Relaxed structures from a DFT study of these cases:
- a Si dangling bond (backed by one Ge, one O and one Si) with Sb in place of the Si near the interface of SiO2 on Si0.5Ge0.5(001) strained to Si
- a Si dangling bond (backed by one Ge, one O and one Si) near the interface of SiO2 on Si0.5Ge0.5(001) strained to Si

They can include metastable forms and reference structures, such as a clean host or a free molecule. Learned potentials proposed many of the starting structures, and made any amorphous part.

A periodic cell (Ge44H5O69SbSi88, charge -2), relaxed in HSE06:
207
Lattice="10.8886 0 0 0 10.8886 0 0.5626 0.159 30.5215" pbc="T T T"
O 10.692 10.519 0.06
O 2.871 8.182 0.161
O 8.325 2.721 0.293
Sb 1.803 1.902 0.605
Si 4.316 4.02 0.596
Si 1.716 7.09 0.623
Si 9.404 9.361 0.567
Si 3.919 9.369 0.653
Si 7.257 1.564 0.788
Si 7.622 7.503 0.777
Si 9.376 3.835 0.914
Si 2.812 5.358 1.835
Ge 5.645 8.249 1.922
Si 2.768 0.04 2.011
Si 8.241 5.567 2.015
Ge 0.116 8.213 1.976
Ge 5.66 2.773 2.076
Si 8.291 10.808 2.068
Ge 0.041 2.707 2.259
Ge 4.188 6.787 3.269
Ge 4.221 1.328 3.394
Si 1.518 4.127 3.407
Si 1.481 9.554 3.416
Si 6.984 4.169 3.464
Ge 9.707 6.784 3.451
Si 6.898 9.563 3.474
Ge 9.575 1.26 3.556
Si 2.892 8.212 4.734
Si 2.882 2.767 4.758
Ge 5.525 5.455 4.817
Si 8.312 8.206 4.789
Si 8.312 2.792 4.852
Ge 0.198 5.443 4.892
Ge 0.131 10.814 4.913
Ge 5.585 10.899 4.91
Ge 1.543 1.393 6.207
Si 4.169 4.096 6.223
Ge 6.966 6.833 6.208
Ge 1.584 6.876 6.235
Si 4.174 9.52 6.226
Ge 6.985 1.423 6.275
Si 9.666 4.092 6.253
Si 9.602 9.505 6.274
Si 2.862 5.438 7.641
Si 8.293 5.418 7.611
Ge 5.575 8.214 7.637
Si 2.839 10.867 7.615
Ge 0.154 2.752 7.655
Ge 5.57 2.799 7.65
Ge 0.147 8.206 7.65
Si 8.297 10.884 7.658
Ge 4.172 1.376 9.008
Si 1.541 4.092 9.046
Ge 9.643 6.783 9.021
Ge 9.643 1.361 9.075
Si 6.979 4.108 9.056
Ge 4.205 6.811 9.065
Si 1.514 9.553 9.051
Si 6.948 9.558 9.052
Si 2.881 2.76 10.441
Ge 11.025 5.394 10.444
Si 2.85 8.22 10.446
Si 8.298 8.182 10.392
Ge 5.545 10.903 10.44
Si 8.299 2.766 10.467
Ge 5.601 5.422 10.476
Ge 11.032 10.859 10.487
Ge 1.534 6.789 11.84
Si 9.594 9.492 11.815
Ge 1.565 1.372 11.86
Ge 6.909 1.41 11.873
Si 4.215 4.079 11.867
Si 9.654 4.079 11.875
Ge 7.005 6.825 11.866
Si 4.16 9.586 11.85
Si 2.904 5.42 13.25
Ge 10.954 8.126 13.209
Ge 5.576 8.256 13.189
Si 8.216 10.808 13.173
Ge 11.061 2.74 13.256
Si 8.335 5.421 13.281
Si 2.861 10.895 13.325
Ge 5.548 2.797 13.372
Ge 9.604 1.255 14.499
Si 1.585 4.082 14.644
Ge 4.259 6.862 14.618
Si 1.454 9.453 14.558
Si 7.011 4.151 14.731
Si 6.904 9.542 14.666
Ge 4.163 1.396 14.829
Ge 9.633 6.785 14.755
Si 10.924 10.721 15.861
Si 8.361 2.661 15.953
Si 2.794 8.172 15.97
Ge 11.122 5.388 16.078
Ge 5.809 5.714 16.108
Si 8.244 8.229 16.074
Si 3.002 2.997 16.211
Ge 5.611 10.883 16.179
O 1.062 0.857 16.621
Si 10.068 3.609 17.225
Si 4.22 4.602 17.338
Si 9.42 9.743 17.349
Si 7.312 1.164 17.41
Si 1.822 6.576 17.386
Si 3.98 9.592 17.367
Si 0.788 2.008 17.724
O 2.278 2.66 17.703
Ge 6.94 7.165 17.777
O 3.062 5.635 17.902
O 8.412 10.931 17.903
H 3.075 10.54 18.072
O 5.014 3.966 18.61
H 9.642 4.009 18.578
O 6.806 2.005 18.716
O 1.098 7.194 18.708
O 9.986 8.942 18.669
Si 5.341 8.535 18.893
O 11.207 1.253 19.075
Si 6.312 3.396 19.372
O 7.539 4.464 19.424
Si 10.629 7.664 19.434
O 9.589 6.41 19.484
Si 8.01 6.012 19.667
O 5.949 9.825 19.732
O 4.774 7.515 20.056
Si 10.918 1.252 20.657
O 5.82 3.102 20.865
O 11.046 8.15 20.917
O 9.33 1.191 21.021
O 4.643 0.772 21.25
O 0.663 2.608 21.224
Si 5.645 10.398 21.218
O 7.751 6.284 21.259
O 0.692 10.782 21.253
O 3.247 2.941 21.54
Si 4.71 2.318 21.729
Si 4.586 7.663 21.661
O 7.036 10.901 21.835
O 1.607 4.968 21.905
Si 10.923 9.438 21.883
O 3.062 7.262 22.004
Si 8.589 0.25 22.127
Si 1.785 3.353 22.102
O 4.942 9.198 22.056
O 9.34 9.707 22.11
O 5.552 6.685 22.494
Si 7.032 6.08 22.706
Si 2.339 6.076 22.832
O 5.234 2.461 23.248
O 6.959 4.522 23.152
O 0.76 9.161 23.283
O 8.733 0.927 23.57
O 1.525 2.855 23.608
O 3.468 5.245 23.627
O 1.335 6.702 23.912
O 7.756 6.904 23.889
Si 6.19 3.45 24.109
H 1.911 3.303 24.367
Si 0.671 8.064 24.468
O 10.036 7.73 24.786
O 7.206 2.527 24.948
Si 8.115 1.189 25.037
O 5.276 4.274 25.146
Si 3.902 5.109 25.172
Si 8.61 7.177 25.244
O 7.239 10.781 25.481
O 2.674 4.287 25.841
O 4.111 6.566 25.807
O 1.407 8.623 25.762
O 9.371 1.464 26.002
O 8.763 5.78 26.05
O 7.964 8.329 26.173
O 5.461 8.822 26.228
H 2.853 10.579 26.415
Si 6.912 9.525 26.473
O 0.812 2.654 26.72
Si 4.584 7.64 26.932
Si 2.159 9.411 26.968
Si 10.2 2.201 27.182
Si 2.088 3.54 27.167
O 9.399 3.58 27.514
Si 9.037 5.166 27.537
O 3.267 8.353 27.546
O 3.289 2.618 27.704
O 5.451 4.147 27.807
O 5.465 6.808 28.003
O 6.952 10.101 27.977
O 5.518 1.39 28.068
O 10.303 5.988 28.147
O 1.079 9.904 28.052
O 1.697 4.669 28.234
O 10.354 1.106 28.354
Si 4.755 2.784 28.367
O 7.686 5.377 28.386
Si 6.085 5.426 28.612
Si 6.199 0.229 28.998
Si 10.839 10.575 29.023
Si 0.635 5.515 29.121
O 9.632 9.52 29.382
O 1.463 6.723 29.793
O 5.093 10.279 29.831
O 4.708 3 29.948
H 7.751 7.26 29.937
O 7.243 0.972 29.966
O 10.857 4.545 30.2
O 5.698 5.311 30.171
